Computed values

| Crystal | System | Method | Mn 3d character of the orbital vacated on vertical ionization [%] | O 2p character of the orbital vacated on vertical ionization [%] | C 2p character of the orbital vacated on vertical ionization [%] | Root-mean-square orbital radius r_rms of the electron removed by vertical ionization [Å] |
|---|---|---|---|---|---|---|
| gaseous Mn(CF3)(CO)4 | name: tetracarbonyl(trifluoromethyl)manganese | ωB97M-V//ωB97X-D3(BJ) | 77 | 12 | 9 | 1.4 |